Computed values

Compound  Space group  System  Functional  Remark  Ionisation energy [eV]  experiment
(010) monoclinic Ga$_{2}$S$_{2}$Se surface  #9  13.1 Å thick layer  GGA-PBEsol  -  6.0  -
wurtzite AlN  P63mc  (10-10) surface, 8.1 Å film  GGA-PBEsol  -  5.7  AlN (P63mc): ionisation energy = 9.5 eV (air-exposed epitaxial film, unchanged after sputter and anneal, synchrotron ARUPS)
orthorhombic calcium zirconium sulfide (CaZrS$_{3}$)  #62  (010)-oriented surface, 3.7 Å thick layer  GGA-PBEsol  -  6.2  -
Zn5S4Te  I-4m2  (100) surface, 3.9 Å film  r²SCAN  doubtful: the cells may differ in a second way, such as a distortion that only some of them made, so their differences needn't come from the stated change  5.1  -
(110) orthorhombic ordered SnS$_{1.5}$Se$_{0.5}$ surface  #44  15.7 Å thick layer  GGA-PBEsol  -  5.9  -
W$_{3}$Se$_{5}$S  -  sheet  rev-vdW-DF2  doubtful  5.5  -
ordered Al$_{0.5}$Ga$_{0.5}$Te  -  sheet  LDA  -  5.2  -
orthorhombic ordered WSe$_{1.5}$Te$_{0.5}$  #26  sheet, 1L nanosheet  PBE+D3(BJ)  doubtful  5.1  -
ZnSnN2  Pca21  (100) surface, 14.8 Å film  PBE+D3(BJ)  -  5.1  -
zinc-blende MgSe  F-43m  (110) surface, 10.5 Å film  rSCAN  -  6.4  -
Sb4Se3S3  -  sheet  r²SCAN  doubtful  6.0  -
(001) β-sodium thioantimonate surface  -  17.8 Å thick layer  r²SCAN  -  6.5  -
monoclinic BiSb$_{3}$Se$_{2}$Te$_{4}$  #8  sheet, 2L  PBE0@PBE  doubtful  5.1  -
(11$\bar{2}$0) trigonal yttrium scandium aluminum nitride YScAlN$_{3}$ surface  #156  9.5 Å thick layer  GGA-PBEsol  -  3.2  -
KLaTiO4  P4/nmm  (100) surface, 7.6 Å film  r2SCAN+rVV10  -  4.8  -
hexagonal WSeTe  #186  sheet, 1L nanosheet  HSE06@PBE  doubtful  4.8  -